Calculated properties

BaHf(BO3)2 (R-3, #148) by r²SCAN → wavenumber of the most intense infrared band 1238 cm⁻¹, infrared intensity IIR of the strongest IR-active phonon 7122 km/mol, IR intensity summed over all modes 10432 km/mol, maximum polar-mode LO frequency ωLO 1406 cm⁻¹
yttrium palladium bromide Y6PdBr10 (P-1, #2) by r2SCAN+rVV10 and r2SCAN → wavenumber of the most intense infrared band 151 cm⁻¹, infrared intensity IIR of the strongest IR-active phonon 414 km/mol, IR intensity summed over all modes 2831 km/mol, maximum polar-mode LO frequency ωLO 234 cm⁻¹
MnGa2S4 (I-4) by r2SCAN and HSE06 → wavenumber of the most intense infrared band 323 cm⁻¹, infrared intensity IIR of the strongest IR-active phonon 1167 km/mol, IR intensity summed over all modes 2153 km/mol, maximum polar-mode LO frequency ωLO 388 cm⁻¹
Sc2SiO4(CO3) (P-1, #2) by r²SCAN → wavenumber of the most intense infrared band 1490 cm⁻¹, infrared intensity IIR of the strongest IR-active phonon 1739 km/mol, IR intensity summed over all modes 11165 km/mol, maximum polar-mode LO frequency ωLO 1571 cm⁻¹
As2Se5 (arsenic pentaselenide) (Fdd2, #43) by r2SCAN+rVV10 and r2SCAN → wavenumber of the most intense infrared band 221 cm⁻¹, infrared intensity IIR of the strongest IR-active phonon 142 km/mol, IR intensity summed over all modes 454 km/mol, maximum polar-mode LO frequency ωLO 301 cm⁻¹
Sr3Cu2Fe2O5S2 (I4/mmm, #139) by r2SCAN and PBEsol+U → wavenumber of the most intense infrared band 288 cm⁻¹, infrared intensity IIR of the strongest IR-active phonon 3837 km/mol, IR intensity summed over all modes 10422 km/mol, maximum polar-mode LO frequency ωLO 750 cm⁻¹
lithium cobalt fluoride LiCoF4 (P21/c, #14) by r2SCAN+U and HSE06 → wavenumber of the most intense infrared band 357 cm⁻¹, infrared intensity IIR of the strongest IR-active phonon 354 km/mol, IR intensity summed over all modes 2071 km/mol, maximum polar-mode LO frequency ωLO 683 cm⁻¹
yttrium scandium chromium sulfide Y2ScCrS6 (P21/c, #14) by r2SCAN and PBEsol+U → wavenumber of the most intense infrared band 253 cm⁻¹, infrared intensity IIR of the strongest IR-active phonon 995 km/mol, IR intensity summed over all modes 6736 km/mol, maximum polar-mode LO frequency ωLO 377 cm⁻¹
Rb2(OH)Br (P21/m, #11) by r2SCAN+rVV10 and r2SCAN → wavenumber of the most intense infrared band 521 cm⁻¹, infrared intensity IIR of the strongest IR-active phonon 226 km/mol, IR intensity summed over all modes 761 km/mol, maximum polar-mode LO frequency ωLO 3751 cm⁻¹
Bi2S3 (bismuth(III) sulfide) (R-3m, #166) by r2SCAN+rVV10 and r2SCAN → wavenumber of the most intense infrared band 106 cm⁻¹, infrared intensity IIR of the strongest IR-active phonon 3618 km/mol, IR intensity summed over all modes 4113 km/mol, maximum polar-mode LO frequency ωLO 264 cm⁻¹
Tb2OSeF2 (P63/m) by r²SCAN → wavenumber of the most intense infrared band 450 cm⁻¹, infrared intensity IIR of the strongest IR-active phonon 677 km/mol, IR intensity summed over all modes 2906 km/mol, maximum polar-mode LO frequency ωLO 534 cm⁻¹
InSb4F13 (I-4) by r²SCAN → wavenumber of the most intense infrared band 443 cm⁻¹, infrared intensity IIR of the strongest IR-active phonon 1489 km/mol, IR intensity summed over all modes 5672 km/mol, maximum polar-mode LO frequency ωLO 582 cm⁻¹
monoclinic gallium(III) selenide by r²SCAN → wavenumber of the most intense infrared band 214 cm⁻¹, infrared intensity IIR of the strongest IR-active phonon 223 km/mol, IR intensity summed over all modes 1018 km/mol, maximum polar-mode LO frequency ωLO 298 cm⁻¹
CaNb2O6 (Pbcn) by r²SCAN → wavenumber of the most intense infrared band 529 cm⁻¹, infrared intensity IIR of the strongest IR-active phonon 1918 km/mol, IR intensity summed over all modes 10821 km/mol, maximum polar-mode LO frequency ωLO 906 cm⁻¹
YSiTe3 (P-31m) by r2SCAN+rVV10 and r2SCAN → wavenumber of the most intense infrared band 141 cm⁻¹, infrared intensity IIR of the strongest IR-active phonon 522 km/mol, IR intensity summed over all modes 1087 km/mol, maximum polar-mode LO frequency ωLO 361 cm⁻¹
beta-NaFeO2-type lithium thiogallate by r²SCAN → wavenumber of the most intense infrared band 350 cm⁻¹, infrared intensity IIR of the strongest IR-active phonon 275 km/mol, IR intensity summed over all modes 1398 km/mol, maximum polar-mode LO frequency ωLO 443 cm⁻¹
Ba2Sr2As2O (I4/mmm) by r2SCAN+rVV10 and r2SCAN → wavenumber of the most intense infrared band 328 cm⁻¹, infrared intensity IIR of the strongest IR-active phonon 1237 km/mol, IR intensity summed over all modes 3314 km/mol, maximum polar-mode LO frequency ωLO 362 cm⁻¹
lead hafnium sulfide PbHfS3 (Pnma, #62) by r²SCAN → wavenumber of the most intense infrared band 152 cm⁻¹, infrared intensity IIR of the strongest IR-active phonon 1209 km/mol, IR intensity summed over all modes 2674 km/mol, maximum polar-mode LO frequency ωLO 334 cm⁻¹
cubic pyrochlore calcium pyrotantalate by r²SCAN → wavenumber of the most intense infrared band 333 cm⁻¹, infrared intensity IIR of the strongest IR-active phonon 5929 km/mol, IR intensity summed over all modes 17252 km/mol, maximum polar-mode LO frequency ωLO 779 cm⁻¹
Sr2CoWO6 (strontium cobalt tungstate) (C2/m, #12) by r2SCAN+U and HSE06 → wavenumber of the most intense infrared band 316 cm⁻¹, infrared intensity IIR of the strongest IR-active phonon 1446 km/mol, IR intensity summed over all modes 10246 km/mol, maximum polar-mode LO frequency ωLO 764 cm⁻¹
sodium manganese chloride Na2Mn3Cl8 (R-3m, #166) by r2SCAN+U and HSE06 → wavenumber of the most intense infrared band 179 cm⁻¹, infrared intensity IIR of the strongest IR-active phonon 933 km/mol, IR intensity summed over all modes 2003 km/mol, maximum polar-mode LO frequency ωLO 285 cm⁻¹
magnesium cobalt oxide Mg2Co3O8 (P-1, #2) by r2SCAN+U and HSE06 → wavenumber of the most intense infrared band 560 cm⁻¹, infrared intensity IIR of the strongest IR-active phonon 3029 km/mol, IR intensity summed over all modes 9275 km/mol, maximum polar-mode LO frequency ωLO 768 cm⁻¹
PbGaO(BO3) (Pnma) by r²SCAN → wavenumber of the most intense infrared band 1235 cm⁻¹, infrared intensity IIR of the strongest IR-active phonon 1858 km/mol, IR intensity summed over all modes 6104 km/mol, maximum polar-mode LO frequency ωLO 1341 cm⁻¹
yttrium manganese oxide Y3MnO7 (C2221, #20) by r2SCAN+U and HSE06 → wavenumber of the most intense infrared band 425 cm⁻¹, infrared intensity IIR of the strongest IR-active phonon 1637 km/mol, IR intensity summed over all modes 10280 km/mol, maximum polar-mode LO frequency ωLO 706 cm⁻¹
indium vanadium oxide InV3O9 (C2/c, #15) by r²SCAN → wavenumber of the most intense infrared band 786 cm⁻¹, infrared intensity IIR of the strongest IR-active phonon 3444 km/mol, IR intensity summed over all modes 16318 km/mol, maximum polar-mode LO frequency ωLO 1044 cm⁻¹
TiF3 (titanium trifluoride) (C2/c, #15) by r2SCAN+U and HSE06 → wavenumber of the most intense infrared band 500 cm⁻¹, infrared intensity IIR of the strongest IR-active phonon 556 km/mol, IR intensity summed over all modes 1950 km/mol, maximum polar-mode LO frequency ωLO 703 cm⁻¹
Cu2C5NH4SBr (Pc, #7) by r²SCAN → wavenumber of the most intense infrared band 1610 cm⁻¹, infrared intensity IIR of the strongest IR-active phonon 491 km/mol, IR intensity summed over all modes 1324 km/mol, maximum polar-mode LO frequency ωLO 3186 cm⁻¹
potassium hafnium oxide K2Hf2O5 (Pnna, #52) by r²SCAN → wavenumber of the most intense infrared band 588 cm⁻¹, infrared intensity IIR of the strongest IR-active phonon 923 km/mol, IR intensity summed over all modes 7554 km/mol, maximum polar-mode LO frequency ωLO 773 cm⁻¹
ZnNiP2O7 (P21/c, #14) by r2SCAN+U and HSE06 → wavenumber of the most intense infrared band 1047 cm⁻¹, infrared intensity IIR of the strongest IR-active phonon 1720 km/mol, IR intensity summed over all modes 8085 km/mol, maximum polar-mode LO frequency ωLO 1244 cm⁻¹
C6H15NO8 (P21, #4) by r2SCAN+rVV10 and r2SCAN → wavenumber of the most intense infrared band 1947 cm⁻¹, infrared intensity IIR of the strongest IR-active phonon 3551 km/mol, IR intensity summed over all modes 25766 km/mol, maximum polar-mode LO frequency ωLO 3433 cm⁻¹
MgTi2VO6 (R3) by r2SCAN+U and HSE06 → wavenumber of the most intense infrared band 236 cm⁻¹, infrared intensity IIR of the strongest IR-active phonon 2520 km/mol, IR intensity summed over all modes 13610 km/mol, maximum polar-mode LO frequency ωLO 734 cm⁻¹
La3AgSiSe7 (P63, #173) by r²SCAN → wavenumber of the most intense infrared band 392 cm⁻¹, infrared intensity IIR of the strongest IR-active phonon 640 km/mol, IR intensity summed over all modes 3368 km/mol, maximum polar-mode LO frequency ωLO 447 cm⁻¹